Computed values

DFT (r2SCAN) run on Mg3Te2Se (space group Cc) finished: G-modulus = 15 GPa, E = 40 GPa
DFT (r2SCAN) run on MgZr(BO3)2 (space group R-3) finished: G-modulus = 82 GPa, E = 209 GPa